First-principles data

1. HfZrO4 in Pc, Al on Zr's site next to Ti on Hf's site, polar orthorhombic phase, Hf and Zr in alternate (001) planes, charge -2, spin 1/2, about C1 symmetry, nucleus: Ti with 6 O at 2.02 to 2.20 Å, part of the defect and with the most spin: r2SCAN on HSE06 geometries (remark: transition-metal guests' couplings missed their lab check; the orbital term is left out, and may be large; in a test radical the isotropic part was over 25% off the all-electron value) axial ⁴⁷Ti hyperfine coupling b (A∥ = a + 2b) 15.8 MHz
2. rutile (TiO2), substitutional Pt on the Ti site, charge -1, spin 1/2, about D2h symmetry, nucleus: Ti with 6 O at 1.91 to 2.01 Å, 2.95 Å from the atom with the most spin, mean of 2 alike: r2SCAN on HSE06 geometries (remark: hardly checked against measurements for such a metal; the orbital term is left out, and may be large; in a test radical the isotropic part was over 25% off the all-electron value) axial ⁴⁷Ti hyperfine coupling b (A∥ = a + 2b) -0.47 MHz
3. diamond-cubic Ge in Fd-3m, interstitial Ti atom, at the measured lattice, charge +1, spin 3/2, about Td symmetry, nucleus: Ti with 10 Ge at 2.57 to 2.88 Å, part of the defect and with the most spin: DD-PBE0 on HSE06 geometries (remark: transition-metal guests' couplings missed their lab check; the orbital term is left out, and may be large) axial ⁴⁷Ti hyperfine coupling b (A∥ = a + 2b) 0.00 MHz